First-principles data

Task: estimate the DFT-r2SCAN result for the recoil ejection of AlF from the surface of initially bare α-Al2O3(0001), then modified (O replaced by 2 F: 0.7 per nm²) (kick along the outward normal to the group AlF as a whole, which has 2 Al-O and 1 Al-F bonds to the surface and whose Al lies 1.63 Å below the highest atom, 1.37 nm² cell at 0 K).
Answer: pre-recoil average Bader net charge of the oxygen atoms bonded to it -1.64 e

Q: What does DFT-r2SCAN give for the recoil ejection of HfF from the surface of fluorinated monoclinic HfO2(-111), with 18.3 F per nm², then modified (O replaced by 2 F: 2.3 per nm²) (kick along the outward normal to the group HfF as a whole, which has 4 Hf-F and 1 Hf-O bonds to the surface and whose Hf lies 2.01 Å below the highest atom, 1.31 nm² cell at 0 K)?
A: The pre-recoil average Bader net charge of the oxygen atoms bonded to it is -1.27 e.